DFT results

* clean copper (111) versus OH-terminated amorphous SiO2 (4.1 OH/nm²), initial uptake of HfCl4 after the inhibitor (dimethylamino)trimethylsilane (100 Pa; a layer with a one-molecule gap in each cell wherever it stays), precursor at 10 Pa: transition-state theory on rev-vdW-DF2//r²SCAN+rVV10 (no better than guessing on published processes) (remark: this method missed its lab check on sticking probabilities; first steps on ideal surfaces, not a film's selectivity; one patch of a glass that a learned potential made; the limits are for a further step that takes 1 s or no time; the slab has a lower form; this approach missed its lab check on selectivity; uptake on SiO2 may be too high) lower limit of the common logarithm of the Cu(111)-to-SiO2 uptake-rate ratio at 150 °C -5.7, lower limit of the common logarithm of the Cu(111)-to-SiO2 uptake-rate ratio at 250 °C -6.8, upper bound for the uptake rate on Cu(111) relative to that on SiO2, as log10, at 150 °C 3.1, upper bound for the uptake rate on Cu(111) relative to that on SiO2, as log10, at 250 °C 3.4
* aqueous half-reaction [PtCl3(OH)(H2O)2] + 2 e⁻ ⇌ [PtCl3(OH)]²⁻ + 2 H2O: PBE0-D3(BJ)/SMD//B3LYP-D4 with no outer waters and a literature proton hydration energy (remark: the same calculation in ωB97M-V/SMD missed its lab check; the method's mean absolute error on like measurements is 0.38 V) standard potential E° vs. SHE 0.83 V
* the first transition state in the aqueous oxidation of the Ge-H bond of Ge(SiH3)2F-H (a cluster model of SiGe) by H2O2, 3 further explicit waters, etchant at 1 mol/L, multistep oxidation; at this point: Ge-O forms and 2 H transfers: ωB97M-V/SMD//B3LYP-D4 WBI of the Ge–H bond to the leaving group 0.93, IAO-derived charge of the germanium center 0.53 e, q_IAO(leaving H) -0.10 e, Wiberg bond order of the Ge–O bond being formed 0.35
* amorphous SiO2 with 4.1 OH per nm², reaction O-[C3H9Si]* + RuCpEt(CO)2 → O-Ru(C5H5)(CO)2* + [C3H9Si]Et (RuCpEt(CO)2 = dicarbonyl(cyclopentadienyl)(ethyl)ruthenium) at a full inhibitor layer of (dimethylamino)trimethylsilane (bound by SiMe3(NMe2) + H* → SiC3H9* + C2H7N; 2.8 per nm²), less one molecule per cell,, 1.45 nm² cell: optB88-vdW//r²SCAN+rVV10 (remark: not checked against measurements; from a constrained structure, not a true saddle; one patch of a glass that a learned potential made; the slab has a lower form) saddle-point energy relative to the isolated reactants 4.18 eV, ΔE‡ (from the adsorbed state) 5.13 eV
* 4H-SiC [P63mc], F on C's site next to N on C's site, in its lowest form at each charge: DD-r²SCAN (remark: not checked against measurements) P_min (q = 0), lowest principal value of the elastic dipole tensor Pij (P > 0 for expansion) -9.5 eV, intermediate eigenvalue of the elastic dipole tensor in charge state 0 (positive for lattice expansion) 5.9 eV, largest principal value of the elastic dipole tensor in charge state 0 (positive for lattice expansion) 26.9 eV
* rocksalt AlN co-doped with 4.17% Hf on the cation sublattice and 4.17% C on the anion sublattice, stress-free, one quasi-random Al46Hf2C2N46 cell: r²SCAN+rVV10 (remark: this method missed its lab check) total energy difference with respect to the wurtzite phase 301.9 meV per formula unit
* ZnO:Mg (33.3 cat%), layered hexagonal structure with the layers fixed flat, clamped to the wurtzite phase's (0001) plane at 0% biaxial strain, one quasi-random Zn32Mg16O48 cell: r²SCAN+rVV10 average Bader charge of Zn 1.29 e, average Bader charge of Mg 1.74 e, average Bader charge of O -1.44 e
* the gas-phase reaction Al(N(CH3)2)Cl2 → AlHCl2 + CH3NCH2: rev-vdW-DF2//PBE0-D3(BJ) (remark: not checked against measurements) reaction enthalpy ΔrH at T = 298 K 171.2 kJ mol⁻¹
* near-interfacial V_O defect containing 2 added H atoms, a-HfO2 on a-In2O3, 5.4 Å into the amorphous HfO2 from interface 1: HSE06 hybrid DFT (remark: one site in one model; a nearby site is lower; a lower state of another sort isn't counted; a lower structure may be missing; the passivant doesn't stay bonded at the defect; not checked against measurements) BE (positive if bound) vs. 2 separate interstitial H 5.4 Å into a-HfO2, EF set at the a-In2O3 VBM -0.02 eV, binding energy (positive if bound) relative to 2 separate atoms of interstitial H 5.4 Å into the amorphous HfO2, Fermi level at mid-gap of amorphous In2O3 -0.02 eV, E_bind (>0 if bound) with respect to 2 separate H_i at 5.4 Å inside a-HfO2, EF at the a-In2O3 conduction-band minimum -0.02 eV
* non-crystalline In–Ga–Zn oxide with [In]:[Ga]:[Zn] = 1:1:4, Zn atom (neighbours O at 1.91, 2.03 and 2.13 Å; H at 1.63 Å; nearest metal Zn at 2.93 Å; 1.63 Å from the defect) at interstitial H (charge -1; as H on metal; nearest metals Zn at 1.6 Å, Zn at 2.0 Å, Zn at 2.5 Å, Zn at 2.7 Å and Zn at 3.1 Å): r²SCAN ΔSCF (remark: not checked against measurements; a learned potential made the glass; usually not the lowest form at this charge; without the cell's charged background, about 0.2 eV higher per unit of positive charge) Zn 2p core-level shift (CLS) from the mean Zn binding energy in the pristine film 0.05 eV
* monoclinic HfO2 [P21/c], N on O's site next to N on O's site, charge +3, spin 1/2, on the O site with 3 Hf at a mean 2.08 Å and the O site with 3 Hf at a mean 2.08 Å, about C1 symmetry, nucleus: O with 4 Hf at 2.14 to 2.26 Å, 2.98 Å from the atom with the most spin: PBEsol on HSE06 geometries a_iso(¹⁷O) -2.40 MHz, anisotropic part b of the ¹⁷O hyperfine interaction (A∥ = a_iso + 2b) -2.52 MHz, eQV_zz/h at the ¹⁷O nucleus -0.50 MHz, Voronoi spin population of the atom 0.017 electrons
* zinc-blende InP [F-43m], Fe on In's site, neutral, 5 unpaired electrons, 1e20 defects/cm³, 300 K, relaxation-time approximation: PBEsol (partly with r²SCAN force constants) + T-matrix and Boltzmann transport (remark: the same calculation in r2SCAN missed its lab check; leaves out scattering by the defect's spin or reorientation) frequency at which the cumulative κL reaches 50% of its total 1.2 THz, Λph at 50% cumulative κph 530 nm
* Zn in place of one Ni atom 0.3 Å below the Ni/Si-terminated NiSi(111) surface, axes b < a < c, Zn relaxes off the site: rev-vdW-DF2 Zn height above the topmost atoms of the clean surface 0.46 Å, off-centre displacement of the zinc atom 0.81 Å, minimum Zn–Si interatomic distance 2.42 Å, minimum Zn–Ni interatomic distance 2.67 Å, QTAIM charge of Zn 0.14 e, Δr_max (host atoms) 0.38 Å
* Pd + Bi system (two neutral atoms in free space), lowest electronic state found, relative to the separate atoms: scalar-relativistic MP2 (remark: not checked against measurements; lacks spin-orbit coupling, which matters here) V(r = 2 Å) 0.996 eV, V(r = 2.2 Å) -0.826 eV, V(r = 2.4 Å) -1.478 eV
* A15 V3Al: rev-vdW-DF2 (remark: not checked against measurements; has imaginary modes) harmonic-level free energy change on formation from the elements at 200 °C -0.133 eV atom⁻¹, harmonic-level free energy change on formation from the elements at 300 °C -0.134 eV atom⁻¹, harmonic-level free energy change on formation from the elements at 400 °C -0.136 eV atom⁻¹
* gas-phase dissociation HfCp2Cl2 → HfCpCl2 + Cp: PBE0-D3(BJ)//ωB97X-D3(BJ) (remark: not checked against measurements) D_0 3.87 eV